AlN(0001) with 3/4 ML of F (1 ML = one per top-layer Al atom), surface Al atom (bonded to 3 N, and to N of the adsorbate; 1.8 Å below the adsorbate-free surface's top heavy atom) beside intact adsorbed NH3, coverage 1.00 × 10¹⁴ cm⁻² by HSE06 ΔSCF on r²SCAN+rVV10 geometries (remark: its lab check passed, but had no case like this; the slab has an unscreened polarization field; the slab's own field lowers the top's lines by roughly 0.55 eV against the substrate's; a bond of the surface opens) -> core-level Al 2p3/2 binding-energy shift (relative to the substrate's own line) 0.03 eV